Task: estimate the r2SCAN meta-GGA result for a self-localized electron in trigonal copper gallium aluminum oxide Cu2GaAlO4 (P-3m1, #164) (remark: no self-trapped carrier was found).
Answer: EST 0.00 eV